Computed values

DFT-r2SCAN gives the ordered Mg0.75Zn0.25O(001) surface (space group P4/mmm) (ZnO-terminated, with MgO beneath, from the bulk band edges) an ionisation energy of 5.3 eV.

DFT-HSE06 predicts that the (10-11) surface of CaAl2Si2-type BaCd2As2 (space group P-3m1) (ending in Cd over As, from the bulk band edges) has an ionisation energy of 3.9 eV.

DFT-r2SCAN predicts that a (100) slab of LuYO2(O2) (space group Cm) (O-terminated, with O and Y beneath, from the bulk band edges) has an ionisation energy of 6.3 eV.

DFT-HSE06 predicts that the ScGaO3(001) surface (space group C2/c) (terminated by 3 O, with Ga beneath, from the bulk band edges) has an ionisation energy of 7.6 eV.

r²SCAN+rVV10 predicts that the ordered Sn0.25Ge0.75Te(010) surface (space group Pmn2_1) (Ge-terminated, with SnTe4 beneath, from the bulk band edges) has an ionisation energy of 4.3 eV.

DFT-HSE06 gives the (001) surface of Cu2CdSnTe3Se (space group Cm) (ending in half a plane of Cu over 2 Te, from the bulk band edges) an ionisation energy of 4.9 eV.

DFT-HSE06 gives the C12H16AgBF4N4O2(111) surface (space group P-4) (terminated by N (out of CN), with 2 H (out of CH2N), a half-occupied layer of C, HF, H, C3H3, a half-occupied layer of H and CH beneath, from the bulk band edges) an ionisation energy of 7.8 eV.

DFT-HSE06 predicts that the ZnInON(110) surface (space group Pmc2_1) (ZnInON-terminated, with ZnInON beneath, from the bulk band edges) has an ionisation energy of 6.2 eV.